We ran LDA on r²SCAN+rVV10 geometries on a slab model of the monoclinic ZrO2 (001) surface (P21/c, free-standing, 6 cation layers) (2×1 cell, bare, doped with 2 Ga for Zr and 1 O vacancy per 54 Å² cell, dopants in the outermost cation layer) (remark: not checked against measurements) and found that its solution energy (taking up β-Ga2O3 and giving off monoclinic ZrO2) is 0.018 eV per Ga and its change on doping in the vacuum-level step (face near the dopants minus far face) is -0.01 eV.
We ran r²SCAN on r²SCAN+rVV10 geometries on a free-standing (100) film of 6 cation layers cut from polar orthorhombic (Pca21) Hf0.5Zr0.5O2 (polar axis c, Hf and Zr in alternate planes, 1×2 cell, bare, doped with 2 Ga for Hf and 1 O vacancy per 51 Å² cell, dopants in the outermost cation layer at the face with the lower vacuum level before doping) (remark: not checked against measurements; the doped film is only metastable) and found that its solution energy (taking up β-Ga2O3 and giving off monoclinic HfO2) is -0.221 eV per Ga and its change on doping in the vacuum-level step (face with the higher vacuum level before doping minus face with the lower vacuum level before doping) is -0.25 eV.